Simulation summary

[DFT (PBEsol)] Pb₂SSe, ultrathin sheet (remark: doubtful): CBM depth below vacuum = 3.08 eV
[DFT-LDA] Sn₃TeSeS₄, ultrathin sheet (remark: doubtful): CBM depth below vacuum = 5.26 eV
[HSE06 hybrid DFT] Ge₂SeTe, ultrathin sheet: CBM depth below vacuum = 3.53 eV
[rSCAN] TiS2, sheet: CBM depth below vacuum = 5.81 eV
[DFT-LDA] BiSbSe3, sheet: CBM depth below vacuum = 5.25 eV
[HSE06 hybrid DFT] Hf4ZrSe10, sheet, +3% biaxial strain in its plane: CBM depth below vacuum = 4.74 eV
[HSE06 hybrid DFT] Sc2Sb2STe5, sheet (remark: doubtful): CBM depth below vacuum = 3.93 eV
[r2SCAN meta-GGA] Sn₂SeTe, ultrathin sheet: CBM depth below vacuum = 3.34 eV